1. 4H-CSi, substitutional Ru on the Si site, at the h site of Si, total magnetic moment 0 μ_B for q = 0 and 1 μ_B for q = -1: r2SCAN meta-GGA (remark: such values missed their lab check) relaxation energy in charge state 0, from the equilibrium geometry of charge state -1 0.26 eV, Huang–Rhys factor in charge state 0, starting from the geometry of charge state -1 3.2, energy of the effective phonon mode at charge 0, 1D configuration coordinate for the 0/-1 transition 71 meV, relaxation energy in charge state -1, from the equilibrium geometry of charge state 0 0.25 eV, Huang–Rhys factor in charge state -1, starting from the geometry of charge state 0 3.1, energy of the effective phonon mode at charge -1, 1D configuration coordinate for the 0/-1 transition 69 meV
2. a Si dangling bond (backed by one Ge, one O and one Si) near the interface of HfO2/SiO2 on Si0.5Ge0.5(001) strained to Si, 0.7 Å into the Si0.5Ge0.5 from interface 1, the upper (001) face of Si0.5Ge0.5 against SiO2, total charge +1, reaction: Si-H → bare Si + H in a nearby bond: HSE06 hybrid DFT (remark: one path at one site in one model; this method missed its lab check) E_TS (ref. neutral passivated site + h⁺ at the Si0.5Ge0.5 VBM) 2.99 eV, FS energy w.r.t. neutral passivated site + h⁺ at E_VBM(Si0.5Ge0.5) 2.18 eV
3. Pd(111) with 3.8 Cl per nm² on its terrace, etch step *PdCl + *Cl → PdCl2(g) (the Pd is an adatom, and takes Cl from the terrace), 1.05 nm² cell: RPBE//r2SCAN+rVV10 (remark: not checked against measurements; its electronic state is in doubt; the open-shell product is less sure) energy of reaction with the products at infinite separation 1.61 eV, E_des of the gaseous product 2.02 eV, E_des of the product from its lowest-energy adsorbed state found 2.17 eV
4. amorphous In-Ga oxide (In:Ga = 2:1), Ga atom (bonded to 4 O; to 5 O without the defect; 2.30 Å from the defect) at an O vacancy holding one H (charge +1; as H on metal; the missing O was bonded to 2 In and 2 Ga; nearest metals Ga at 1.8 Å, In at 2.2 Å, Ga at 2.3 Å, In at 2.4 Å and Ga at 3.4 Å): r2SCAN meta-GGA (remark: not checked against measurements; a learned potential made the glass; the structure isn't a minimum in HSE06; without the cell's charged background, about 0.2 eV higher per unit of positive charge; with the core hole its sign may differ) ΔE_B(Ga 1s, initial state) with respect to the pristine-film Ga average 0.39 eV, Ga 1s binding energy shift in the initial-state approximation, relative to the same atom without the defect 0.47 eV
5. the gas-phase dissociative electron attachment e⁻ + ScCl2(NiPr2) → ScCl(NiPr2) + Cl⁻: PBE0-D3(BJ)//ωB97X-D3(BJ) (remark: not checked against measurements) thermochemical reaction threshold ΔE(0 K) 1.80 eV
6. amorphous Al2O3 with 7.2 OH per nm², Si atom (bonded to 4 O) of intact adsorbed Si(OEt)4, coverage 0.45 per nm²: r2SCAN ΔSCF on r2SCAN+rVV10 geometries (remark: its lab check passed, but had no case like this; one small patch, and a learned potential made the glass; the surface is metastable, as it has a lower form) Si 2p3/2 core ionization energy (relative to the vacuum level of the surface with no adsorbate, calibrated using one experimental peak) 108.30 eV
7. amorphous SiO_x network with stoichiometry x = 1.75 (represented by Si40O70), reaction Si-O + HBr → Si-Br + H-O of one molecule with one Si-O bond, at one 1.65 Å bond picked for a low transition state, with the attacked Si bonded to 3 O and 1 Si, and the leaving O to 2 Si at an angle of 135° to the bond, with the molecule beside it, before it reacts: r2SCAN+rVV10 (remark: the glass is a bond-switching model) attacked-Si Bader charge 2.46 e, Bader charge of the leaving oxygen -1.64 e, atoms-in-molecules (AIM) net charge of the molecule's bromine -0.23 e, Bader charge on the transferred H atom 0.24 e
8. Pbca-type antipolar HfO2 with a cation-site Y fraction of 12.5% and a compensating O-site vacancy fraction of 3.12%, dopants filled successively into adjacent cation planes normal to the polar-phase c axis, Hf28Y4O62 supercell, cell shape and volume relaxed to zero stress: HSE06 on r2SCAN+rVV10 geometries (remark: not checked against measurements; a more distorted form of the stress-free polar phase is lower) energy of the highest filled state with respect to the polar Pca2_1 phase's, with the anions as the alignment reference 0.02 eV, ΔE_C relative to the polar Pca21 phase (aligned at the anions) 0.68 eV